Computed values

| Crystal | Symmetry | Case | Theory | Remark | Result |
|---|---|---|---|---|---|
| ScIr<sub>2</sub>In | Fm-3m, #225 | neutral In monovacancy (V<sub>In</sub>), supercell of 32 atoms | DFT (LDA) | doubtful: the average over energy may be far from the value at the Fermi level itself, and can even change the other way | average DOS within approximately ±0.4 eV of the Fermi level 0.328 states/eV per atom |
| V<sub>2</sub>MnCo<sub>9</sub> | P4/mmm, #123 | - | PBEsol+SOC | - | average DOS within approximately ±0.4 eV of the Fermi level 1.210 states/eV per atom; max. atomic spin moment m<sub>s</sub> 1.958 μB; maximum magnitude of the site-projected orbital moment 0.015 μB |
| IrAl<sub>3</sub> | P6<sub>3</sub>/mmc, #194 | - | rev-vdW-DF2 | - | average DOS within approximately ±0.4 eV of the Fermi level 0.221 states/eV per atom |
| β-NbPt<sub>3</sub> | - | Cd at the Nb position (Cd<sub>Nb</sub>) (site 2 of 2), 1 of 8 replaced | GAM | - | average DOS within approximately ±0.4 eV of the Fermi level 0.612 states/eV per atom |
| LaPtAs | P6<sub>3</sub>/mmc, #194 | neutral La monovacancy (V<sub>La</sub>) (site 1 of 2), supercell of 36 atoms | r2SCAN+rVV10 | - | average DOS within approximately ±0.4 eV of the Fermi level 0.331 states/eV per atom |
| Y<sub>2</sub>Pt<sub>3</sub>CuGe<sub>4</sub> | P-4m2, #115 | neutral Pt monovacancy (V<sub>Pt</sub>) (4-fold site), supercell of 30 atoms | r2SCAN+SOC | - | average DOS within approximately ±0.4 eV of the Fermi level 0.404 states/eV per atom |
| La<sub>3</sub>Ru | Pnma, #62 | Co at the Ru position (Co<sub>Ru</sub>), 1 of 8 replaced | DFT-HSE06 | - | average DOS within approximately ±0.4 eV of the Fermi level 0.857 states/eV per atom |
| Ag<sub>4</sub>Cu | C2/m, #12 | - | r2SCAN-L | - | average DOS within approximately ±0.4 eV of the Fermi level 0.275 states/eV per atom |
| Sc<sub>2</sub>InAlC | P4/mmm, #123 | Zn at the In position (Zn<sub>In</sub>), x_Zn = 25% | DFT-PBEsol | - | average DOS within approximately ±0.4 eV of the Fermi level 0.359 states/eV per atom |
| Ta3Nb5 | P4/mmm | neutral Nb vacancy (site 2 of 3), 32-atom cell | HSE12s | - | average DOS within approximately ±0.4 eV of the Fermi level 1.165 states/eV per atom |
| AlB<sub>3</sub>PSb<sub>2</sub>As | Pm, #6 | - | DFT-r2SCAN | - | average DOS within approximately ±0.4 eV of the Fermi level 0.050 states/eV per atom |
| NbWAl<sub>10</sub> | P312, #149 | Cd at the Al position (Cd<sub>Al</sub>) (site 2 of 5), 1 of 40 replaced | DFT-r2SCAN | - | average DOS within approximately ±0.4 eV of the Fermi level 0.379 states/eV per atom |